Calculated properties

With r²SCAN+U+rVV10, we obtain for K2Pd2V2OS7 (space group P21) a bulk elastic modulus of 22 GPa.
Calculations on MnCoB2 (space group P-1) with DFT (r2SCAN) yield a D_calc of 7.02 g/cm³, an E_compound − E_competing phases of 40 meV atom⁻¹, an atomisation energy per atom of 5.42 eV atom⁻¹ and a density of states at the Fermi level of 0.36 per eV per atom.
With DFT (r2SCAN), we obtain for La2Si3 (space group Imm2) a bulk elastic modulus of 70 GPa.
With DFT (r2SCAN), we obtain for a (112)-oriented Fe3Sn4 surface (space group C2/m) a work function Φ of 4.3 eV.